DFT results

Compound & Space group & System & Functional & Remark & Surface energy per unit area [J/m²] \\
\hline
BaCdSbF & P4/nmm & (100) surface, 9.1 Å film & PET-OMat-S (machine-learned potential) & - & 0.4 \\
CoTe2 & Pa-3 & (110) surface, 6.7 Å film & LDA & doubtful: it includes the strain energy of another functional's geometry & 0.9 \\
(110)-oriented chalcopyrite magnesium silicon arsenide surface & - & 10.5 Å film & SevenNet-l3i5+D3(BJ) (machine-learned potential) & - & 0.9 \\
(100)-oriented gamma-phosphorus(V) nitride surface & Imm2, No. 44 & 3.9 Å film & SevenNet-0 (machine-learned potential) & - & 1.6 \\
(100)-oriented CrB-type strontium monosilicide surface & - & 7.2 Å film & PBE & - & 0.9 \\
(010)-oriented MnP-type nickel monogermanide surface & - & 3.5 Å film & PBE+rVV10L & doubtful: it includes the strain energy of another functional's geometry & 1.4 \\
(110)-oriented zinc-blende beryllium monosulfide surface & - & 10.3 Å film & WC & doubtful: it includes the strain energy of another functional's geometry & 0.9 \\
GaAl2PAs2 & Imm2 & (100) surface, 8.0 Å film & RPBE+D3 & doubtful: it includes the strain energy of another functional's geometry & 0.9 \\